formula & symmetry & system & theory & remark & result \\
\hline
V-Pd-Cu compound VPd$_2$Cu & - & (110)-cut slab, about 8 Å thick, with Ni for the outermost Cu & DFT-PBEsol & - & DOS near E$_F$ (about ±0.2 eV) 1.180 states/eV per atom; spin polarization near the Fermi level -14.75 %; largest local magnetic moment (spin contribution) 1.401 Bohr magnetons \\
RhPd4Ni4 & I4/mmm & - & MACE-MPA-0 (machine-learned potential) & without LO-TO splitting & highest-frequency Γ mode without LO–TO splitting 216 cm^-1 \\
PtSe4V & - & Se-site P (site 3 of 4) in a sheet, dopant: P, 12.5% & MS2 & - & conduction band minimum below the vacuum level 4.79 eV \\
Pd5GaP & P4/mmm & Al substituting for Ga, 1 in 4 & hybrid DFT (HSE06) & - & ΔE$_{sub}$ -0.60 eV \\